Calculated properties

r²SCAN+rVV10//rev-vdW-DF2 predicts that the reaction SiH4* + Br* → SiH3* + HBr* on Si-terminated ZrSi2(021) (axes c < a < b) (remark: the same calculation in rev-vdW-DF2 missed its lab check; a lower path, on which other bonds change too, may exist) has a barrier height from the separately adsorbed reactants of 1.95 eV.
ωB97M-V//ωB97X-D3(BJ) predicts that the gas-phase dissociation AsPhCl2 → AsCl2 + Ph (remark: not checked against measurements) has a BDE at 0 K of 3.10 eV.
CCSD(T)//ωB97X-D3(BJ) gives the gas-phase dissociation In(NCO) → In + NCO (remark: not checked against measurements) a BDE at 0 K of 4.19 eV.
r²SCAN+rVV10 predicts that an F atom (bonded to B; one of 2 alike) of intact adsorbed BF3 on Mo(110)-(2×1)-O (θ = 1/2, 3-fold hollow sites) (surface concentration Γ = 0.89 nm⁻²) has an internuclear distance of the fluorine-boron bond of 1.34 angstrom and a perpendicular height above the outermost heavy atom of the adsorbate-free substrate of 2.3 angstrom.
HSE06 predicts that a C vacancy near the SiO2/4H-SiC interface, with SiO2 on both polar faces (distance 3.1 Å into the 4H-SiC layer from interface 2, 4H-SiC C-face (000-1) / SiO2, site with 4 bonds to Si) (remark: one site in one model; the carrier is trapped on other atoms nearby; this method missed its lab check) has an ε(+1/0) − E_VBM, 4H-SiC of 1.54 eV, an EC − E(+1/0) for 4H-SiC of 1.60 eV, an ε(+1/0) − E_VBM, a-SiO2 of 3.93 eV, a (+1/0) charge transition level below the CBM of amorphous SiO2 of 3.54 eV, an ε(0/-1) − E_VBM, 4H-SiC of 2.56 eV and an EC − E(0/-1) for 4H-SiC of 0.58 eV.
r²SCAN+rVV10 predicts that polar orthorhombic (Pca21) ZrO2 with Y on 6.25% of the cation sites, Si on 3.12% of the cation sites and compensating vacancies on 1.56% of the O sites (stress-free, one quasi-random Zr29Y2SiO63 cell, uniform polarization reversal through the tetragonal structure) has a volume per cation at the transition state of 34.13 Å^3 and a theoretical band gap Eg (at the transition state) of 4.0 eV.
B2GP-PLYP-D3(BJ)//ωB97X-D3(BJ) gives gaseous AlH(NEtMe2) (name: (ethyldimethylamine)hydridoaluminium) (remark: not checked against measurements) a vertical ionization potential of 6.37 eV and an adiabatic IP of 5.98 eV.
r²SCAN + one-dimensional multiphonon theory with HSE06 coupling predicts that the (H_i + N_i) complex in monoclinic hafnium oxide [P2_1/c, no. 14] (total spin moment of 1 μB in the +1 charge state and 0 μB in the 0 charge state, with a metastable structure in the 0 charge state) (remark: one charge is never the lowest (negative U); other routes probably dominate; such values missed their lab check badly, and real capture can be far faster) has a direct non-radiative multiphonon capture cross-section for electrons at 300 K, defect initially in charge state +1 of 7e-20 cm².
transition-state theory on optB88-vdW//r²SCAN+rVV10 gives the reaction Ru(tmm)(CO)3 → Ru(tmm)(CO)2* + CO (Ru(tmm)(CO)3 = tricarbonyl(trimethylenemethane)ruthenium) at a full inhibitor layer of 3-hexyne (bound by hexyne + H* → C6H11*; 2.7 per nm²) on OH-terminated amorphous TiO2 (4.1 OH nm⁻²) (A = 1.46 nm², P = 10 Pa) (remark: not checked against measurements; one patch of a glass that a learned potential made; with estimated vibrations) an Arrhenius desorption energy E_des of the gaseous product, T = 250 °C of 0.32 eV and a log10 of the desorption rate constant of the gaseous product in s⁻¹ at 250 °C of 11.3.
r²SCAN+rVV10 gives an N atom (in C8H25N4Ti, which has no bond to the surface; bonded to H, 2 C and Ti) of reacted Ti(NMe2)4 (turned into C8H25N4Ti (with H from the slab, with no bond to the surface)) on Ru(0001), with a full layer of H in fcc hollows (coverage 0.99 per nm²) (remark: other products may be lower) an internuclear distance of the nitrogen-hydrogen bond of 1.04 angstrom, an internuclear distance of the nitrogen-carbon bond of 1.48 angstrom, an internuclear distance of the nitrogen-titanium bond of 2.17 angstrom and a perpendicular height above the outermost heavy atom of the adsorbate-free substrate of 3.5 angstrom.
r²SCAN + a Boltzmann size-effect model gives LiBi [P4/mmm] (averaged over orientations, single crystal with fully diffuse surfaces) (remark: not checked against measurements; its bulk resistivity comes from a calculation that missed its lab check) a ρ_film (5 nm, 295 K) of 26.1 uOhm cm, a ρ_film (10 nm, 295 K) of 19.9 uOhm cm, a ρ_film (20 nm, 295 K) of 16.7 uOhm cm and a ρ_film (50 nm, 295 K) of 15.0 uOhm cm.
PBEsol predicts that Mg-Hf co-doped wurtzite Al0.75Sc0.25N with 4.17% Mg and 4.17% Hf on the cation sites (fully relaxed, single Al32Sc12Hf2Mg2N48 SQS) has an ε⊥^S (static, E ⊥ c) of 9.83 and a static k value along c at fixed strain of 13.58.
PBEsol on r²SCAN+rVV10 geometries predicts that N(O) substitutional point defect at the 180° domain wall with (010) wall plane in FE orthorhombic Pca2_1 Hf0.5Zr0.5O2 (with the tetragonal pattern kept and the polar layers in register, cations ordered in planes that alternate along c, at -2% biaxial strain across the polar axis, charge -1, defect at (0.25, 0.75, 0.25) of the non-polar parent's cell, 3-fold O site, one defect per 53 Å² of wall) (remark: not checked against measurements; the periodic cell distorts the wall's potential step; uncorrected for its images' field, which can attract the wall) has an absolute value of the defect energy difference between the two domains of 0.071 eV.
LAK on r²SCAN geometries predicts that an H on metal at an O vacancy holding two H (charge +2) in amorphous indium gallium oxide with an atomic In:Ga ratio of 1:1 (remark: such values missed their lab check, which had only other elements; a learned potential made the glass; some sites aren't minima in HSE06) has a ²H nuclear quadrupole coupling constant C_Q (mean absolute value, 4 sites) of 0.078 MHz, a lower end of the range of ²H C_Q magnitudes at 4 sites of 0.062 MHz, a ²H C_Q magnitude (max. of 4 sites) of 0.086 MHz and a 1σ width of the distribution of ²H quadrupolar coupling (C_Q) magnitudes over 4 sites of 0.011 MHz.
ωB97M-V//ωB97X-D3(BJ) gives the gas-phase ion-pair formation e⁻ + CH2FCH2F → CH2FCH2⁺ (rearranged) + F⁻ + e⁻ (parent molecule: 1,2-difluoroethane) (remark: not checked against measurements) an Eth (thermochemical, 0 K) of 9.05 eV.
rev-vdW-DF2 predicts that the reaction Mo(N(CH3)2)3* → Mo(N(CH3)2)2* + N(CH3)2* on Mo/N-terminated β-Mo2N(001) (remark: this method puts whole depositions too far uphill) has a ΔrE for separately adsorbed species of 0.08 eV.
ωB97M-V/SMD//B3LYP-D4 predicts that the aqueous cleavage of the Ge-Si bond of Ge(OSiH3)3-SiH3 (a cluster model of SiGe under its native oxide) by F⁻ (3 further explicit waters, etchant at 1 mol/L, associative path) (remark: this method missed its lab check; the change with temperature is unreliable; B3LYP-D4 and ωB97M-V disagree, so the saddle may be misplaced; ωB97M-V's barriers for Ge and SiGe are far above those from measured etch rates) has an effective activation Gibbs energy at 80 °C (maximum rise above the lowest preceding minimum, reactants included) of 172.1 kJ/mol and a base-10 logarithm of the per-bond Eyring rate in s⁻¹ at 80 °C and an etchant concentration of 1 mol L⁻¹ of -12.6.
r²SCAN gives a Ga atom (bonded to 4 O; 3.97 Å from the defect) at an O vacancy (charge 0; the missing O was bonded to 1 In, 1 Ga and 1 Zn; nearest metals Zn at 2.2 Å, In at 2.2 Å, Ga at 2.6 Å, Zn at 3.2 Å and Zn at 3.3 Å) in low-density a-InGaZnO4 (ρ = 5.53 g/cm³) (remark: not checked against measurements; a learned potential made the glass; it may ionize in a larger cell; with the core hole its sign may differ) a ΔEB(Ga 1s, initial state) with respect to the pristine-film Ga average of -0.29 eV and an initial-state Ga 1s core-level shift (CLS) from the same atom's binding energy in the pristine structure of -0.13 eV.
ωB97M-V//ωB97X-D3(BJ) predicts that gaseous Fe(CO)4(OH2) (name: aquatetracarbonyliron) has a cation energy change on optimisation from the neutral molecule's geometry of -0.95 eV and an anion relaxation energy, E(relaxed) − E(at neutral geometry), for an anion in loosely bound fragments of -1.35 eV.
HSE06 predicts that the (Cu_Zn + V_Zn) complex in zinc oxide (charge 0, spin 3/2, about C1 symmetry, nucleus: O with 3 Zn at 2.00 to 2.01 Å, 3.89 Å from the atom with the most spin) (remark: sensitive to the k-mesh) has an a_iso(¹⁷O) of -18.6 MHz, a ¹⁷O dipolar hyperfine coupling T (A∥ = a_iso + 2T) of -42.4 MHz, a quadrupolar coupling constant χ of oxygen-17 of -13.3 MHz, a nuclear quadrupole coupling asymmetry η of 0.01, a net spin within the atom's Voronoi cell of 0.861 electrons and a s-projected spin magnetization within the atom's PAW sphere of 0.013 electrons.
HSE06 gives t-HfO2 (space group P42/nmc) with 6.25% Y on cation sites, 1.56% compensating V_O and 1.56% uncompensated V_O, each per O site (fully relaxed, single Hf30Y2O62 SQS) (remark: not checked against measurements; the tetragonal cell is distorted, and is tetragonal only on average) a smallest pseudocubic lattice constant of 5.085 angstrom, an intermediate pseudo-cubic cell parameter of 5.100 angstrom and a longest pseudocubic lattice constant of 5.170 angstrom.
PBEsol gives Ga_i in ordered Hf0.5Zr0.5O2 [Pc, no. 7] (alloy with ordered site occupancies, in the most stable geometry found along its diffusion pathway) (remark: a rival form or path lies close; not checked against measurements) a lowest diagonal component of the elastic dipole tensor in its principal axes, for charge state +1 and a Fermi level at the valence band edge (positive if it swells the crystal) of 14.4 eV, an intermediate principal value of the elastic dipole tensor (positive = expansive) for charge state +1, Fermi level at the VBM of 16.5 eV and a largest principal value of the elastic dipole tensor in charge state +1 with the Fermi level at the VBM (positive for lattice expansion) of 19.5 eV.
r²SCAN-D4//ωB97X-D3(BJ) gives F atom loss from gaseous CHFClI to form CHClI (remark: not checked against measurements) a BDE at 0 K of 4.41 eV.
LAK predicts that a Pt vacancy in a stack of amorphous HfO2 between Pt(111) electrodes (site in the electrode's interface layer (interface 1), CN(O) = 1, CN(Pt) = 9, 9.9×10¹³ cm⁻²) (remark: one site in one model; run without spin; only its sign was checked against measurements) has a change in n-type Schottky barrier height, ΔSBH_n (positive with rising EWF) of -0.04 eV.